1. (2×2)-O/Ru(0001) (0.25 ML, hcp hollow), Br atom (bonded to Si) of intact adsorbed SiBr4, coverage 0.99 × 10¹⁴ cm⁻²: r²SCAN+rVV10 (remark: at best metastable, as a reacted form is lower) bonded Br–Si distance 2.24 Å, height along the surface normal, measured from the adsorbate-free slab's topmost heavy atom 4.0 Å